Simulation summary

At the r²SCAN level, one excess Mo atom in amorphous carbon hydrogenated to 36 at.% H (charge +1, mean over cells' lowest sites) (remark: this method missed its lab check; the glass is a bond-switching model) shows a minimum interatomic distance to Mo of 2.06 angstrom.

At the r²SCAN level, an extra Mo atom in borosilicate glass with four B to 15 Si (charge 0, mean over cells' lowest sites) (remark: this method missed its lab check; the glass is a bond-switching model) shows a minimum interatomic distance to Mo of 1.98 angstrom.

According to r²SCAN, molybdenum interstitial in amorphous Nb2O5 (charge +6, mean over cells' lowest sites) (remark: this method missed its lab check; a learned potential made the glass) has a minimum interatomic distance to Mo of 1.69 angstrom.

According to r²SCAN, molybdenum interstitial in amorphous Si2N2O (charge 0, mean over cells' lowest sites) (remark: this method missed its lab check; a learned potential made the glass; the guest binds to a flaw of the glass in some cells) has a minimum interatomic distance to Mo of 2.00 angstrom.

At the r²SCAN level, molybdenum interstitial in amorphous HfAl2O5 (charge +4, mean over cells' lowest sites) (remark: this method missed its lab check; a learned potential made the glass) shows a minimum interatomic distance to Mo of 2.01 angstrom.

According to r²SCAN, one Mo interstitial in hydrogenated amorphous silicon carbide, a-SiC:H, at 42% H (charge +2, mean over cells' lowest sites) (remark: this method missed its lab check; the glass is a bond-switching model) has a minimum interatomic distance to Mo of 1.74 angstrom.